[PET-OMat-S (machine-learned potential)] Mg6N2PSb [P4/mmm]: lowest optical phonon at the zone centre (negative if imaginary) = 122.7 cm⁻¹
[LDA] hcp Ru [P63/mmc], +1.5% biaxial strain in the (10-10) plane, other dimensions held: density of states within about 0.2 eV of the Fermi level = 0.809 states/eV per atom, mean Fermi velocity = 6.503 10⁵ m/s, energy relative to the unstrained cell = 14.22 meV/atom, mean in-plane stress, positive in tension = 12.41 GPa
[PBE] HfSSe, sheet (remark: without LO-TO splitting): highest zone-center phonon frequency = 302 cm-1
[PBE0@PBE] cubic perovskite SnSrO3, -2% uniaxial strain along [111]: calculated band gap = 3.45 eV; vs lab value: unstrained SnSrO3 (Pnma): band gap = 3.93 eV
[SevenNet-l3i5 (machine-learned potential)] SnAlMg6 [P-6m2], +0.75% biaxial strain in the (11-20) plane: energy relative to the unstrained cell = 0.291 meV/atom, mean in-plane stress, positive in tension = 0.283 GPa
[r²SCAN+rVV10] Hf2TiWO8 [Pmmm]: net magnetic moment = 0.00 μB/atom
[PW91] W3NbSe6Te2 [Pm] (remark: doubtful): density of states within about 0.4 eV of the Fermi level = 0.279 states/eV per atom
[PBEsol] BiSbTe3 [Pnma]: formation energy = -0.12 eV/atom
[PBE] WZrO5 [P1] (remark: doubtful): hole mass (harmonic mean over directions) = 2.430 m_e
[PBE] TiNb [Pm-3m]: volume = 17.6 Å³/atom
[PBEsol] WMo3O12 [Pm], +2.4% biaxial strain in the (001) plane: calculated band gap = 1.66 eV
[PBEsol] ordered In0.25Ga0.25Al0.5P [Cm]: volume = 21.6 Å³/atom
[PBEsol] ordered Hf0.25Ti0.75Si0.5Ge0.5 [Pm]: formation energy = -0.75 eV/atom
[LDA] GaBN2 [Pmm2], at 1.5 GPa: calculated band gap = 2.21 eV
[PBEsol] GeC [P63mc], on the lattice of SiC: mean distance to the nearest neighbour = 1.886 Å, mean distance from the Ge site to its 4 nearest neighbours = 1.888 Å
[PBEsol] ordered Zn0.5Cd0.5Se [P3m1]: hole mass (harmonic mean over directions) = 0.196 m_e, shear modulus (Hill average) = 19.79 GPa, Young's modulus (Hill average) = 53.16 GPa, elastic constant C11 = 81.12 GPa, elastic constant C12 = 44.02 GPa
[PBE] CuCl2, sheet, +1.5% uniaxial strain in its plane, at right angles to a shortest lattice vector: work function = 6.46 eV
[PBEsol] Hf3Si5C4Ge4 [Pm]: mean distance from the Hf site to its first shell of neighbours = 2.239 Å
[r²SCAN] ScCu2GaO4 [P-3m1]: volume = 11.8 Å³/atom
[SevenNet-l3i5 (machine-learned potential)] Mg2Hg2S3Se [P3m1]: shear modulus (Hill average) = 15.82 GPa, Young's modulus (Hill average) = 42.77 GPa, elastic constant C11 = 71.81 GPa, elastic constant C12 = 41.31 GPa, elastic constant C13 = 32.85 GPa, elastic constant C33 = 75.67 GPa
[PBE] NbSiC2 [P6_3mc]: density of states within about 0.2 eV of the Fermi level = 0.415 states/eV per atom
[SevenNet-l3i5 (machine-learned potential)] Pb2SnTiO6 [P4mm] (remark: doubtful: the cell is unstable against strain in DFT): bulk modulus = 98 GPa
[LDA] CuPt-ordered Ga0.5Al0.5As, -2.25% uniaxial strain along [0001], other dimensions held: lowest optical phonon at the zone centre (negative if imaginary) = 59.68 cm⁻¹
[MACE-MPA-0 (machine-learned potential)] InAg3Li4S4 [P-43m] (remark: doubtful: the cell is unstable against strain in DFT): elastic constant C11 = 54.38 GPa, elastic constant C12 = 27.65 GPa, elastic constant C44 = -36.95 GPa